{"compound": "KScSe2", "space_group": "R-3m", "method": "r²SCAN+rVV10", "conduction-band effective mass parallel to the ab plane [m_e]": 0.61, "electron effective mass along c [m_e]": 1.1}
{"compound": "CsSrCuF6", "space_group": "Imma", "method": "r2SCAN meta-GGA", "me* along a [m_e]": 1.7}
{"compound": "MgPdTeO6", "space_group": "P-31c", "method": "r2SCAN meta-GGA", "conduction-band effective mass parallel to the ab plane [m_e]": 2.6, "electron effective mass along c [m_e]": 5.1}
{"compound": "CsCdGaBr4", "space_group": "P21/m", "method": "r²SCAN+rVV10", "electron effective mass me* along the b direction [m_e]": 0.63, "electron effective mass along a direction 2° from [100] [m_e]": 1.1, "electron effective mass me* at 2° from the (001) normal [m_e]": 2.1}
{"compound": "BaB2Se4", "space_group": "Cccm", "method": "r²SCAN+rVV10", "electron effective mass along c [m_e]": 0.48, "electron effective mass me* along the b direction [m_e]": 0.51, "me* along a [m_e]": 0.65}
{"compound": "Pr3(BO3)2Cl3", "space_group": "P63/m", "method": "r2SCAN meta-GGA", "conduction-band effective mass parallel to the ab plane [m_e]": 9.0, "electron effective mass along c [m_e]": 2.8}
{"compound": "C7NBrF4", "space_group": "Pna21", "method": "r²SCAN+rVV10", "electron effective mass me* along the b direction [m_e]": 2.8, "electron effective mass along c [m_e]": 4.7, "me* along a [m_e]": 24}
{"compound": "SeICl", "space_group": "P1", "method": "r²SCAN+rVV10", "electron mass 19° off the [1−11] direction [m_e]": 0.36, "electron mass 7° off the [10−1] direction [m_e]": 0.67, "electron mass 4° off the [111] direction [m_e]": 15}
{"compound": "CaMgSe2", "space_group": "P4/mmm", "method": "r2SCAN meta-GGA", "conduction-band effective mass parallel to the ab plane [m_e]": 0.34, "electron effective mass along c [m_e]": 0.26}
{"compound": "La3NSe3", "space_group": "P21/c", "method": "r²SCAN+rVV10", "electron effective mass along a direction 17° from [100] [m_e]": 0.71, "electron effective mass me* at 17° from the (001) normal [m_e]": 0.98, "electron effective mass me* along the b direction [m_e]": 1.1}
{"compound": "Rb3LiNp3S8", "space_group": "R-3m", "method": "r²SCAN+rVV10", "conduction-band effective mass parallel to the ab plane [m_e]": 4.3, "electron effective mass along c [m_e]": 47}
{"compound": "C16H17BrClNO2", "space_group": "P-1", "method": "r²SCAN+rVV10", "electron effective mass at 12° from the b axis [m_e]": 1.8, "electron effective mass m* along a direction tilted 25° from the reciprocal axis a* [m_e]": 6.1, "electron mass 21° off the [1−11] direction [m_e]": 16}
{"compound": "Cr2UVO8", "space_group": "Cmmm", "method": "r²SCAN+U", "me* along a [m_e]": 1.1, "electron effective mass me* along the b direction [m_e]": 1.6, "electron effective mass along c [m_e]": 4.7}
{"compound": "OsOF5", "space_group": "Pna21", "method": "r²SCAN+rVV10", "electron effective mass along c [m_e]": 21, "electron effective mass me* along the b direction [m_e]": 27, "me* along a [m_e]": 36}
{"compound": "C20H20CoN2O8", "space_group": "P-1", "method": "r²SCAN+rVV10", "electron effective mass along a direction 9° from [100] [m_e]": 1.8, "electron mass 7° off the [111] direction [m_e]": 3.7}
{"compound": "Cu2MnSnSe2S2", "space_group": "C2", "method": "r2SCAN meta-GGA", "electron effective mass along a direction 20° from [100] [m_e]": 0.14, "electron effective mass me* along the b direction [m_e]": 0.19, "electron effective mass me* at 20° from the (001) normal [m_e]": 0.21}
{"compound": "Cd4PoSe3", "space_group": "Pmm2", "method": "r²SCAN+rVV10", "me* along a [m_e]": 0.048, "electron effective mass me* along the b direction [m_e]": 0.071, "electron effective mass along c [m_e]": 0.075}
{"compound": "NaHg2O2I", "space_group": "P6222", "method": "r2SCAN meta-GGA", "conduction-band effective mass parallel to the ab plane [m_e]": 0.35, "electron effective mass along c [m_e]": 0.95}
{"compound": "AgTcBr5", "space_group": "C2/c", "method": "r²SCAN+rVV10", "me* (3° from [001]) [m_e]": 0.42, "electron effective mass me* along the b direction [m_e]": 5.6, "electron effective mass m* along a direction tilted 3° from the reciprocal axis a* [m_e]": 12}
{"compound": "C14H14Cl2CuN2O2", "space_group": "P-1", "method": "r²SCAN+rVV10", "me* (13° from [001]) [m_e]": 26}
{"compound": "KNa3Ag2As2", "space_group": "Pm", "method": "r2SCAN meta-GGA", "electron effective mass me* along the b direction [m_e]": 0.17, "electron mass 13° off the [101] direction [m_e]": 0.36, "electron mass 16° off the [10−1] direction [m_e]": 0.57}
{"compound": "whewellite (CaC2O4·H2O)", "method": "r²SCAN+rVV10", "electron effective mass me* along the b direction [m_e]": 3.1, "me* along a [m_e]": 5.5, "effective electron mass along c* [m_e]": 42}
{"compound": "Cs2Pd4U6S17", "space_group": "P4/mnc", "method": "r2SCAN meta-GGA", "conduction-band effective mass parallel to the ab plane [m_e]": 3.3, "electron effective mass along c [m_e]": 4.2}
{"compound": "cryolite (Na3AlF6)", "method": "r2SCAN meta-GGA", "electron effective mass me* at 20° from the (001) normal [m_e]": 0.58, "conduction-band effective mass normal to that direction [m_e]": 0.57}